Simulation summary

aluminium nitride (AlN), interstitial Mg atom (Mgᵢ), defect charge q = 0, n_def = 1 × 10^20 cm^-3, orientation-averaged | HSE06 (partly with r2SCAN force constants) + T-matrix and Boltzmann transport (remark: the same calculation in r2SCAN missed its lab check) | lattice thermal conductivity at 300 K (with only the defect's force-constant change, as if it had no mass) 130 W/(m K)
β-gallium sesquioxide, Si replacing O (Si_O), 3-fold O site (2 tetrahedral Ga neighbors), q = 0, off-site Si configuration, isotropic average | PBEsol (partly with r2SCAN force constants) + T-matrix and Boltzmann transport (remark: the same calculation in r2SCAN missed its lab check) | lattice thermal conductivity at 300 K (1e17 defects/cm³) 17.0 W/(m K) | lattice thermal conductivity at 300 K (1e18 defects/cm³) 16.9 W/(m K) | lattice thermal conductivity at 300 K (1e19 defects/cm³) 16.4 W/(m K) | lattice thermal conductivity at 300 K (1e20 defects/cm³) 13.1 W/(m K) | lattice thermal conductivity at 300 K (1e21 defects/cm³) 7.16 W/(m K)
4H-carborundum, Nb replacing Si (Nb_Si), 4H polytype, quasi-cubic Si site, q = -1, spin moment 2 μ_B, without phonon-carrier scattering, isotropic average | r2SCAN + T-matrix and Boltzmann transport (remark: this method missed its lab check on dopants that give free carriers; the defect's scattering is probably a little low; leaves out scattering by the defect's spin or reorientation; rough, as it's largely extrapolated to long waves; rough, as its electronic state depends on the k-points) | lattice thermal conductivity at 300 K (1e21 defects/cm³) 59.5 W/(m K)
ZnInGaO4 [R3m], Ta on In's site, ordered model, charge +2, no free-carrier scattering, 1e20 defects/cm³ | HSE06 (partly with r2SCAN force constants) + T-matrix and Boltzmann transport (remark: the same calculation in r2SCAN missed its lab check on dopants that give free carriers; the defect's scattering is probably a little low; the real, disordered material conducts heat much less well) | lattice thermal conductivity at 300 K (along c) 15.1 W/(m K)
zinc telluride (ZnTe), Ge replacing Zn (Ge_Zn), defect conc. 1E20/cm³, charge 0 | HSE06 (partly with r2SCAN force constants) + T-matrix and Boltzmann transport (remark: the same calculation in r2SCAN missed its lab check; from a small supercell, whose images affect the defect strongly) | lattice thermal conductivity at 300 K (with only the defect's mass change) 17.9 W/(m K) | lattice thermal conductivity at 300 K (with only the defect's force-constant change) 7.33 W/(m K)
monoclinic hafnium(IV) oxide [P2₁/c], Mg replacing Hf (Mg_Hf), spin-1/2 defect with q = +1, phonon-electron scattering omitted, mean over crystal directions | PBEsol (partly with r2SCAN force constants) + T-matrix and Boltzmann transport (remark: the same calculation in r2SCAN missed its lab check on dopants that give free carriers; the defect's scattering is probably a little low; leaves out scattering by the defect's spin or reorientation; the host's anharmonic force constants fit less well than usual; rough, as a distortion around the defect is nearly unstable) | lattice thermal conductivity at 300 K (1e17 defects/cm³) 13.1 W/(m K) | lattice thermal conductivity at 300 K (1e18 defects/cm³) 13.0 W/(m K) | lattice thermal conductivity at 300 K (1e19 defects/cm³) 12.0 W/(m K) | lattice thermal conductivity at 300 K (1e20 defects/cm³) 8.04 W/(m K) | lattice thermal conductivity at 300 K (1e21 defects/cm³) 3.44 W/(m K)
bixbyite In2O3 [Ia-3], B on O's site, charge +5, B relaxed off the site, like an interstitial beside a vacancy, no free-carrier scattering, 1e20 defects/cm³ | r2SCAN + T-matrix and Boltzmann transport (remark: this method missed its lab check on dopants that give free carriers) | lattice thermal conductivity at 300 K (with only the defect's mass change) 13.4 W/(m K)
cubic boron nitride (BN) [F4̄3m], interstitial Zn atom (Znᵢ), neutral charge state | HSE06 (partly with r2SCAN force constants) + T-matrix and Boltzmann transport (remark: the same calculation in r2SCAN missed its lab check; from a small supercell, whose images affect the defect strongly) | lattice thermal conductivity at 300 K (1e17 defects/cm³) 896 W/(m K) | lattice thermal conductivity at 300 K (1e18 defects/cm³) 834 W/(m K) | lattice thermal conductivity at 300 K (1e19 defects/cm³) 589 W/(m K) | lattice thermal conductivity at 300 K (1e20 defects/cm³) 226 W/(m K)
β-trisilicon tetranitride, Hf replacing Si (Hf_Si), -2 charge state, 1 × 10²⁰ defects per cm³, excluding scattering by free carriers, isotropic average | PBEsol (partly with r2SCAN force constants) + T-matrix and Boltzmann transport (remark: the same calculation in r2SCAN missed its lab check on dopants that give free carriers; the defect's scattering is probably a little low; this method makes the pure crystal's conductivity far too high) | lattice thermal conductivity at 300 K (free paths limited by boundaries to 20 nm) 13.4 W/(m K) | lattice thermal conductivity at 300 K (free paths limited by boundaries to 100 nm) 20.5 W/(m K) | lattice thermal conductivity at 300 K (free paths limited by boundaries to 1000 nm) 27.7 W/(m K)
zinc blende GeSi, Cd replacing Si (Cd_Si), ordered host, 1×10²⁰ defects per cm³ in charge state -2, excluding free-carrier scattering | HSE06 (partly with r2SCAN force constants) + T-matrix and Boltzmann transport (remark: the same calculation in r2SCAN missed its lab check on dopants that give free carriers; the real, disordered material conducts heat much less well) | lattice thermal conductivity at 300 K (with only the defect's mass change) 64.2 W/(m K) | lattice thermal conductivity at 300 K (with only the defect's force-constant change) 60.0 W/(m K)
cubic carbon (C) [Fd3̄m], substitutional Sr (Sr_C), q = +1, 2S = 3, no scattering by free electrons or holes | HSE06 (partly with r2SCAN force constants) + T-matrix and Boltzmann transport (remark: the same calculation in r2SCAN missed its lab check on dopants that give free carriers; leaves out scattering by the defect's spin or reorientation; from a small supercell, whose images affect the defect strongly) | lattice thermal conductivity at 300 K (1e17 defects/cm³) 2580 W/(m K) | lattice thermal conductivity at 300 K (1e18 defects/cm³) 2360 W/(m K) | lattice thermal conductivity at 300 K (1e19 defects/cm³) 1500 W/(m K) | lattice thermal conductivity at 300 K (1e20 defects/cm³) 441 W/(m K)
MgO [Fm-3m], Cr on Mg's site, neutral, 4 unpaired electrons, 1e20 defects/cm³ | r2SCAN + T-matrix and Boltzmann transport (remark: this method missed its lab check; leaves out scattering by the defect's spin or reorientation; may not be converged in the phonon mesh) | lattice thermal conductivity at 300 K (with only the defect's mass change) 47.5 W/(m K) | lattice thermal conductivity at 300 K (with only the defect's force-constant change) 45.9 W/(m K)
α-aluminum(III) oxide, interstitial Cu atom (Cuᵢ), q = +2, 1 unpaired spin, defect density 1e20 cm⁻³, without phonon-carrier scattering | r2SCAN + T-matrix and Boltzmann transport (remark: this method missed its lab check on dopants that give free carriers; the defect's scattering is probably a little low; leaves out scattering by the defect's spin or reorientation) | lattice thermal conductivity at 300 K (perpendicular to c) 23.0 W/(m K) | lattice thermal conductivity at 300 K (along c) 24.7 W/(m K)
gallium(III) antimonide (GaSb), Co replacing Ga (Co_Ga), defect conc. 1E20/cm3, q = -1, 3 unpaired e⁻, excl. free-carrier scattering | r2SCAN + T-matrix and Boltzmann transport (remark: this method missed its lab check on dopants that give free carriers; the defect's scattering is probably a little low; leaves out scattering by the defect's spin or reorientation) | lattice thermal conductivity at 300 K (free paths limited by boundaries to 20 nm) 4.23 W/(m K) | lattice thermal conductivity at 300 K (free paths limited by boundaries to 100 nm) 9.49 W/(m K) | lattice thermal conductivity at 300 K (free paths limited by boundaries to 1000 nm) 19.2 W/(m K)
zinc-blende InAs [F-43m], interstitial Mg, charge +2, no free-carrier scattering | r2SCAN + T-matrix and Boltzmann transport (remark: this method missed its lab check on dopants that give free carriers; the defect's scattering is probably a little low; the host's gap nearly or wholly closes in this functional) | lattice thermal conductivity at 300 K (1e17 defects/cm³) 24.2 W/(m K) | lattice thermal conductivity at 300 K (1e18 defects/cm³) 24.0 W/(m K) | lattice thermal conductivity at 300 K (1e19 defects/cm³) 22.7 W/(m K) | lattice thermal conductivity at 300 K (1e20 defects/cm³) 16.8 W/(m K) | lattice thermal conductivity at 300 K (1e21 defects/cm³) 8.81 W/(m K)
germanium (Ge), substitutional Cr (Cr_Ge), charge-neutral, N↑ − N↓ = 2 | PBEsol (partly with r2SCAN force constants) + T-matrix and Boltzmann transport (remark: the same calculation in r2SCAN missed its lab check; leaves out scattering by the defect's spin or reorientation; from a small supercell, whose images affect the defect strongly; the host's gap nearly or wholly closes in this functional; sensitive to a small gap between the defect's levels) | lattice thermal conductivity at 300 K (1e17 defects/cm³) 49.8 W/(m K) | lattice thermal conductivity at 300 K (1e18 defects/cm³) 49.2 W/(m K) | lattice thermal conductivity at 300 K (1e19 defects/cm³) 44.6 W/(m K) | lattice thermal conductivity at 300 K (1e20 defects/cm³) 30.1 W/(m K) | lattice thermal conductivity at 300 K (1e21 defects/cm³) 13.4 W/(m K)
indium mononitride (InN), Hf replacing In (Hf_In), +1 charge state, 1 × 10²⁰ defects per cm³, excluding scattering by free carriers, isotropic average | PBEsol (partly with r2SCAN force constants) + T-matrix and Boltzmann transport (remark: the same calculation in r2SCAN missed its lab check on dopants that give free carriers; the host's gap nearly or wholly closes in this functional) | lattice thermal conductivity at 300 K (with only the defect's mass change) 80.4 W/(m K)
gallium mononitride (GaN), Pb replacing Ga (Pb_Ga), direction-averaged, defect charge -1, carrier-phonon scattering not included | HSE06 (partly with r2SCAN force constants) + T-matrix and Boltzmann transport (remark: the same calculation in r2SCAN missed its lab check on dopants that give free carriers; the defect's scattering is probably a little low; rough, as it's largely extrapolated to long waves) | lattice thermal conductivity at 300 K (1e21 defects/cm³) 23.2 W/(m K)